Simulation summary

a regular Si-Si bond with added 2 H near the interface of SiO2 on relaxed Si0.25Ge0.75(001), 0.7 Å into the Si0.25Ge0.75 from interface 2; HISS (remark: one site in one model; shallow levels aren't counted); q (E_VBM ≤ E_F ≤ E_CBM, Si0.25Ge0.75): 0.00 e
TaN (tantalum mononitride) (space group #187), Li diffusing interstitially; r2SCAN meta-GGA; local magnetic moment on Li in the most stable configuration: 0 μB; defect relaxation volume in the ground state: 5.7 Å^3; nearest lithium-nitrogen separation in the lowest-energy state: 1.74 angstrom
formation of Ir(CH2CHCH2)2* and CH2CHCH2* from Ir(CH2CHCH2)3* on iridium (211) precovered with CO at an areal density of 7.7 × 10¹⁴ cm⁻², in-plane cell area 1.82 nm²; optB88-vdW//rev-vdW-DF2 (remark: the same calculation in rev-vdW-DF2 missed its lab check on clean surfaces' barriers; any barrier to entering the layer is left out); transition-state energy relative to the gas-phase reactant: -2.16 eV
bare α-quartz SiO2(0001), dangling bonds closed as Si–O–Si bridges, etch step (*O)3SiF + HF(g) + NH3(g) → (*O)2SiF2 + *OH + NH3(g) (HF breaking the Si-O back bond, with NH3 as the proton's relay; once the site has reacted with 1 HF), simulation cell of 1.44 nm²; HSE06-D3(BJ)//r2SCAN+rVV10 (remark: r2SCAN+rVV10 missed its lab check on barriers); energy barrier from the adsorbed reactants to the transition state: 0.35 eV; E(TS) − E(separated reactants): -0.61 eV; reverse activation barrier with respect to the adsorbed final state: 0.11 eV; overall activation barrier including desorption (largest uphill energy difference from any state to a later one): 0.79 eV
anatase titania (space group #141), N-for-O substitution (N_O), μ_tot(q = +3) = 2 μB, μ_tot(q = +2) = 1 μB, q = +3 in a metastable atomic configuration; DD-r2SCAN (remark: one charge is never the lowest (negative U)); (3+/2+) thermodynamic transition level above the valence band edge: 1.46 eV; (3+/2+) thermodynamic transition level below the conduction band edge: 2.51 eV
dissociative ionization channel MoO2Cl2(thf) + e⁻ → MoO2Cl(thf)⁺ + Cl + 2 e⁻ in the gas phase, thf: tetrahydrofuran; r2SCAN-D4//ωB97X-D3(BJ) (remark: not checked against measurements); thermochemical onset at 0 K: 10.36 eV
Mo(NH3)(CO)4* decomposition to Mo(NH2)(CO)4* + H* over Mo/N-terminated β-Mo2N(001); harmonic transition-state theory on rev-vdW-DF2 (remark: this method missed its lab check on barriers; a ligand is bound by another atom than usual); log10 k_b (s⁻¹ per site, unit coverages) at 300 °C: -1.4
bare Au(111) surface, ordered monolayer of the phosphonic acid C10H6F17O3P (R-PO(OH)2 → RPO3* + H2, R = 1H,1H,2H,2H-perfluorodecyl), 2.75 molecules per square nanometre, with 1 in the computational cell; r2SCAN+rVV10 on rev-vdW-DF2 geometries (remark: not checked against measurements; without the herringbone reconstruction); grafting energy per molecule from the vapour onto the ungrafted surface (favourable when negative): 0.26 eV; work function of the surface without the monolayer: 5.28 eV
amorphous In-Ga-Zn oxide (In:Ga:Zn = 2:1:1), O atom (bonded to 3 In and 1 Ga; 3.75 Å from the defect) at an O vacancy (charge +2; the missing O was bonded to 2 In and 1 Ga; nearest metals In at 2.0 Å, In at 2.3 Å, Ga at 2.5 Å, In at 3.1 Å and In at 3.4 Å); HSE06 on r2SCAN geometries (remark: such values missed their lab check; a learned potential made the glass; includes a lasting rearrangement of the glass); ¹⁷O C_Q: 1.80 MHz
amorphous InGaZnO_x (In/Ga/Zn molar ratio 2/1/3), O atom (bonded to 1 Ga and 2 Zn; 2.86 Å from the defect) at an O vacancy holding one H (charge +1; as H on metal; the missing O was bonded to 2 In and 2 Zn; nearest metals Zn at 2.0 Å, In at 2.1 Å, In at 2.4 Å, Zn at 2.5 Å and Zn at 3.5 Å); HSE06 on r2SCAN geometries (remark: such values missed their lab check; a learned potential made the glass); ¹⁷O C_Q: 4.70 MHz
hydroxylated (-111) surface of monoclinic HfO2 with 2.3 terminal OH/nm² and 2.3 bridging OH/nm², band of the bend of OH bonded to two Hf (the higher in wavenumber of 2 such; one mode per cell) at the reacting site before the step O-H* + AlEt3 → O-AlEt2* + C2H6, in-plane cell area of 1.3 nm²; r2SCAN+rVV10 (remark: such values missed their lab check in r2SCAN+rVV10); ω_harm: 1088 cm-1; harmonic wavenumber with deuterium substituted for hydrogen: 789 cm-1
TiSi2 (titanium disilicide) (space group #63), isolated 1.58 nm thick (010) slab, 11 atomic planes, Si termination top and bottom, bulk-truncated d_12(Si–Ti) = 1.99 Å, 300 K, I ∥ [001]; PBEsol on rescaled r2SCAN geometries (remark: not checked against measurements); ballistic conductance divided by width (G_b/W): 10.8 G₀/nm; area-normalized ballistic conductance: 0.532 ×10¹⁵ S/m²; Sharvin conductance per unit area relative to the bulk value: 1.39; σ/σ_bulk in the constant relaxation time approximation with τ = τ_bulk: 1.32
cubic yttria (space group #206), H–H complex (H_i–H_i), charge 0, C1 symmetry, local vibrational mode: the 6th highest of 6, a bend or wag of H across its bond to O; r2SCAN meta-GGA (remark: the structure may be metastable in r2SCAN); change in harmonic vibrational frequency on ¹⁸O labelling of one ¹⁶O lying 0.98 Å from the H of the defect: -1.2 cm-1
zero-bias MIM junction of FE ZrO2(001) (Pca2_1) with Rh(111) on both sides, single-domain film of 8 cation layers, sharp interfaces, fcc Rh electrodes strained to the film lattice, P relative to cubic fluorite; RPBE on r2SCAN+rVV10 geometries (remark: the same calculation in r2SCAN+rVV10 missed its lab check; includes any change in the interface's bonding); n-type Schottky barrier for P away from the electrode relative to P toward it: -0.66 eV
amorphous InGaZnO_x (In/Ga/Zn molar ratio 1/3/2), Ga atom (bonded to 4 O; 3.03 Å from the defect) at an O vacancy holding one H (charge +1; as H on metal; the missing O was bonded to 2 In, 1 Ga and 1 Zn; nearest metals In at 2.0 Å, Zn at 2.1 Å, In at 2.4 Å, Ga at 3.0 Å and Ga at 3.3 Å); HSE06 on r2SCAN geometries (remark: such values missed their lab check; a learned potential made the glass); ⁷¹Ga quadrupole coupling constant (C_Q): 44.3 MHz
polar orthorhombic (space group No. 29) Hf0.5Zr0.5O2 co-substituted with Ga (3.12% of cation sites) and Sc (3.12% of cation sites) plus compensating O-site vacancies (1.56% of O sites), zero stress, single Hf15Zr15GaScO63 SQS, single domain, axis 1 ∥ long axis, axis 3 ∥ P (fluorite reference); DFT-LDA (remark: not checked against measurements); C44: 78 GPa; C55: 82 GPa; C66: 120 GPa
Si(110), with one H on each top Si atom, C atom (in C5H3F6O2; bonded to 2 C and O) of reacted hexafluoroacetylacetone (enol) (turned into C5H3F6O2 (with H from the slab, on Si)), coverage 0.80 per nm²; PBEsol ΔSCF on r2SCAN+rVV10 geometries (remark: its lab check passed, but had no case like this; other products may be lower; less sure, as electrons probably drifted into a level that the hole pulls down); C 1s binding energy (referenced to the vacuum level of the adsorbate-free surface, calibrated to one measured line): 291.75 eV
N dangling bond backed by two Si in which Se replaces the N, close to the interface of Si3N4 and the polar faces of Al0.25Ga0.75N, interface 2, Al0.25Ga0.75N (000-1) (N face)/amorphous Si3N4, d = 1.8 Å into the Si3N4; HSE06 hybrid DFT (remark: one site in one model; shallow levels aren't counted); preferred charge state in the p-type limit (Fermi level at the Al0.25Ga0.75N VBM): 2 e; q (E_F at Al0.25Ga0.75N CBM): 0.00 e
F occupying the oxygen site in amorphous 2:3:1 In-Ga-Zn oxide, O site, pre-defect nearest-neighbor distances 1.88 Å (Ga), 2.02 Å (Ga), 2.12 Å (Zn), 2.22 Å (In); DD-PBE0 (remark: a learned potential made the glass; not checked against measurements; one site in one model; includes a lasting rearrangement of the glass); reaction energy for filling the oxygen vacancy with ½F2 (charge state 0 → +1, Fermi level at the CBM, negative if favorable): -4.69 eV
CH2C(a) → CHC(a) + H(a) on the Rh(100) facet; rev-vdW-DF2 (remark: not checked against measurements); reaction energy for separately adsorbed reactants and products: -0.15 eV
Zn2SiO4 (amorphous), reaction Zn-O + H2 → Zn-H + H-O of one molecule with one Zn-O bond, one typical site with d(Zn–O) = 1.94 Å, CN(attacked Zn) = 4 O, CN(leaving O) = 1 Si + 2 Zn, angles at O = 101° and 134° to this bond; r2SCAN+rVV10 (remark: a learned potential made the glass); theoretical Γ-point band gap of the cell before the molecule is introduced: 2.72 eV; theoretical Γ-point band gap of the supercell in the pre-reaction complex: 2.81 eV
Al(N(CH3)2)Cp adsorbed on Al-terminated D023-ZrAl3(110); r2SCAN+rVV10//rev-vdW-DF2 (remark: the same calculation in rev-vdW-DF2 missed its lab check); E_form using solid Al and CH4, NH3 and H2 gases as references: 6.22 eV
bimolecular gas-phase exchange MoH2Cl2 + SiH4 → MoH3Cl + SiH3Cl; PW6B95-D3(BJ)//ωB97X-D3(BJ) (remark: not checked against measurements); enthalpy change of the reaction at 298 K: 68.3 kJ mol⁻¹
Ru (ruthenium metal) (space group #194), pair of hydrogen and oxygen interstitials, 96-site supercell, H–O distance 2.44 Å, 2 shared host neighbors, H coordinated by 6 Ru and O by 4 Ru; PBEsol on rescaled r2SCAN geometries (remark: not checked against measurements); E_b (positive if bound): -0.112 eV
hexagonal germania, F-for-O substitution (F_O), μ_tot(q = +1) = 0 μB, μ_tot(q = 0) = 1 μB; r2SCAN + one-dimensional multiphonon theory with HSE06 coupling (remark: one charge is never the lowest (negative U); one vibration describes it poorly; such values missed their lab check badly, and real capture can be far faster); σ_p (direct multiphonon, 300 K, q = 0): 8.7e-20 cm²
amorphous InGaZnO4 with 6.9 OH per nm², band of the torsion of OH bonded to Ga (mixed with the bend of OH bonded to In and Zr; 2 modes per cell) at the reacting site after the step O-ZrCl3* + H2O → O-ZrCl2(OH)* + HCl (earlier: ZrCl4 binds at O-H and loses Cl as HCl), 1.2 nm² cell; r2SCAN+rVV10 (remark: such values missed their lab check in r2SCAN+rVV10; one small patch, and a learned potential made the glass; other bonds also changed, which the equation doesn't show; the product may have lower forms); harmonic vibrational frequency (intensity-weighted average): 492 cm-1; harmonic wavenumber with deuterium substituted for hydrogen: 355 cm-1
Ga-Zn-O in the amorphous phase (Ga:Zn at. ratio 1:2), Ga atom (bonded to 4 O; 3.19 Å from the defect) at an O vacancy holding two H (charge +2; as one H on metal and a hydroxyl; the missing O was bonded to 1 Ga and 3 Zn; nearest metals Ga at 1.7 Å, Zn at 2.1 Å, Zn at 2.3 Å, Zn at 2.9 Å and Ga at 3.4 Å); HSE06 on r2SCAN geometries (remark: such values missed their lab check; a learned potential made the glass; the sign means little, as η is near 1); ⁷¹Ga quadrupole coupling constant (C_Q): -11.4 MHz
gas-phase dissociation NiMe2(tmeda)⁻ (in loosely held pieces) → NiMe(tmeda) + CH3⁻, tmeda: tetramethylethylenediamine; ωB97M-V//ωB97X-D3(BJ) (remark: not checked against measurements); energy change on dissociation at 0 K: 2.05 eV
Σ27 (115)[1-10] symmetric tilt GB in fcc Cu containing Ta, solute in place of Cu, solute density per area 3.01 nm⁻²; r2SCAN meta-GGA (remark: may depend on the cell's size); min. Ta-Ta interatomic distance, d_min: 2.53 angstrom; d_min(Ta-Cu): 2.66 angstrom; net Bader charge of the Ta solute atom: 0.83 e; change in grain boundary normal expansion with respect to the clean boundary: 0.14 angstrom
Ga-Zn-O in the amorphous phase (Ga:Zn at. ratio 1:1), O atom (bonded to 4 Zn at 1.93 to 2.15 Å), defect-free, melt-quenched sample 6; r2SCAN with semicore states (remark: such values missed their lab check; a learned potential made the glass); ¹⁷O C_Q: -3.34 MHz
AlN (aluminum nitride), vacancy–Ga complex (V_N–Ga_Al), μ_tot(q = +2) = 1 μB, μ_tot(q = +1) = 0 μB; r2SCAN meta-GGA; mass-weighted structural difference ΔQ = (Σ m_i ΔR_i²)^½ between charge states +2 and +1: 3.00 amu^½ Å; ΔR_max between charge states +2 and +1: 0.37 angstrom
adsorbed SiH2I2 on the Ni/Si-terminated (111) surface of NiSi at a cyclopentadienyl precoverage of 1.9 nm⁻², in-plane cell area 1.54 nm²; RPBE//rev-vdW-DF2 (remark: the same calculation in rev-vdW-DF2 missed its lab check on clean surfaces; an adsorbed state may be short-lived); energy of adsorption (negative = exothermic): 0.18 eV